DFT (PBE) predicts that ordered Si2.5Ge0.5N4 (Pm) (+1.5% biaxial strain in the (001) plane) has a direction-averaged hole mass mh (harmonic mean) of 1.075 m0, an E_strained − E_unstrained of 6.431 meV/atom and an average of the two in-plane principal stresses (tension taken as positive) of 6.236 GPa.
DFT (PBEsol) predicts that TaNb5N6 (P-62m) (-1.6% biaxial strain in the (0001) plane) has a mean atomic volume of 10.2 A^3/atom.
PET-OMAD-S (machine-learned potential) gives Cu6Al5 (C2/c) a G_VRH of 30.95 GPa, an aggregate Young's modulus Y (VRH) of 84.73 GPa, a polycrystalline Poisson's ratio ν (Hill average) of 0.369, an isotropic aggregate VP of 5.219 km/s, a shear sound speed (polycrystalline) of 2.379 km/s and an elastic-constant Debye temperature TD of 329.3 K.
DFT (LDA) predicts that SiGe3 (P-4m2) has a c44 of 71.24 GPa, a polycrystalline Poisson's ratio ν (Hill average) of 0.203, an estimated Vickers hardness (empirical correlation) of 8.898 GPa, an isotropic aggregate VP of 5.726 km/s, a shear sound speed (polycrystalline) of 3.497 km/s and an elastic-constant Debye temperature TD of 415.5 K.
DFT (PBE) gives GaB5P6 (Cm) (+1.5% biaxial strain in the (001) plane, other dimensions held) a theoretical direct band gap of 0.472 eV.
DFT (PBE) predicts that TiVCSi (R3m) (at 6 GPa) has a mean atomic volume of 11.9 A^3/atom.
DFT (PBEsol) predicts that Hf3Ge3N8 (P-6) has a direction-averaged hole mass mh (harmonic mean) of 1.282 m0.
DFT (PBE) predicts that Pb2ZrTiO6 (I4mm) (remark: doubtful) has a c of 8.659 angstrom.
DFT (PBEsol) gives ordered ZnS0.6Te0.4 (C2) a theoretical bandgap of 1.48 eV.
vdW-DF2 predicts that PtCu3 (Pm-3m) has a c44 of 54.33 GPa, a polycrystalline Poisson's ratio ν (Hill average) of 0.358, an isotropic aggregate VP of 3.873 km/s, a shear sound speed (polycrystalline) of 1.820 km/s and an elastic-constant Debye temperature TD of 251.1 K.
DFT (r2SCAN) predicts that Hf2ZrO6 (Immm) has a theoretical direct band gap of 4.101 eV.
DFT (PBE) gives LaNiSi (I4_1md) a ΔHf of -0.69 eV per atom.
DFT (PBEsol) gives SiO2 (C2/c) (-3% uniaxial strain along [010]) a largest O–ligand distance in the first coordination shell of 1.625 angstrom and an average strain perpendicular to the loading direction of -0.876 %.
HSE06@PBE gives AlNO4 (P3_121) a theoretical bandgap of 7.77 eV.
rev-vdW-DF2 gives ordered GeS0.25Se0.75 (Pm) (-1.5% uniaxial strain along [010]) a mean atomic volume of 22.8 A^3/atom.
DFT (PBEsol) predicts that Pt2PdNiSi4 (Pm) (-2% biaxial strain in the (100) plane) has a mean atomic volume of 13.8 A^3/atom.